r2SCAN with HSE06 band edges predicts that Nb on Ge(110) has an electron barrier of 0.66 eV and a hole barrier of -0.01 eV.

r2SCAN+rVV10 gives ZrH$_2$(101)/AlB$_2$(10$\bar{1}$1) a work of separation of 2.43 J/m², a shortest distance across of 1.96 Å and a contact potential of -0.75 eV.

r2SCAN+rVV10 predicts that Sr(10$\bar{1}$1)/Cu$_3$Sn(001) has a work of separation of 1.87 J/m², a shortest distance across of 3.03 Å and a contact potential of -2.05 eV.

r2SCAN+rVV10 gives Ta$_3$B$_2$(100)/InGaAs$_2$(100) [zincblende (110)] a shortest distance across of 2.11 Å and an interface dipole of -0.21 eV.

r2SCAN+rVV10 predicts that MoGe$_2$(101)/NbFeSb(110) (remark: this method failed a lab check: work of separation) has a work of separation of 2.92 J/m².

r2SCAN+rVV10 gives Nb$_3$Te(110)/MgO(100) a shortest distance across of 2.11 Å and an interface dipole of 1.53 eV.

r2SCAN predicts that amorphous Hf$_{0.9}$Y$_{0.1}$O$_{1.95}$/4H-SiC (remark: a learned potential made the glass) has an insulator density of 8.477 g/cm³ and an insulator's optical permittivity of 4.051.

r2SCAN with HSE06's opening gives amorphous SiO$_2$/largely crystalline HfO$_2$ with a mixed oxide layer of 50% Mo and 50% Yb (remark: a learned potential made the glass; 4f levels left out) a calculated slab gap of 3.261 eV.

r2SCAN+rVV10 predicts that P6/mmm AlB2(0001) on P63/mmc MoSe2(0001) (remark: this method failed a lab check: work of separation) has a work of separation of 0.42 J/m².

r2SCAN+rVV10 gives Fm-3m Th(111) on P63/mmc MoTe2(0001) a shortest distance across of 3.29 Å and an interface dipole of -0.61 eV.

r2SCAN+rVV10 predicts that Mo$_{0.5}$W$_{0.5}$Se$_2$/HfSe$_2$ bilayer has a binding energy of 15.67 meV/Å², a spacing of 3.497 Å and an interface dipole of -0.054 eV.

r2SCAN+rVV10 gives Ca(100)/Sr$_3$Sn$_2$O$_7$(100) a shortest distance across of 2.21 Å and an interface dipole of 1.86 eV.